First-principles data

Si(100)-(2×1), with one F on each dimer atom, etch step (*Si)2(*SiF)SiF + HF(g) → (*Si)2SiF2 + *SiHF (HF breaking the Si-Si dimer bond; doped with As; As in place of a subsurface Si, two bonds from the site), 1.18 nm² cell; transition-state theory on HSE06-D3(BJ)//r²SCAN+rVV10 (remark: r2SCAN+rVV10 missed its lab check on barriers; a state is metallic, and so sensitive to the k-mesh; for very heavy doping, and the dopant's effect is uncertain by about 0.1 eV; its electronic state is in doubt); log10 of the forward rate per vacant site (s⁻¹) from the gas at a reactant partial pressure of 1 Torr and 25 °C -18.7; log10 of the forward rate per vacant site (s⁻¹) from the gas at a reactant partial pressure of 1 Torr and 250 °C -9.3; log10 of the forward rate per vacant site (s⁻¹) from the gas at a reactant partial pressure of 1 Torr and 600 °C -4.2; log10(k/s⁻¹) for barrier crossing from the adsorbed state at 25 °C -14.0; log10(k/s⁻¹) for barrier crossing from the adsorbed state at 250 °C -2.7; log10(k/s⁻¹) for barrier crossing from the adsorbed state at 600 °C 3.4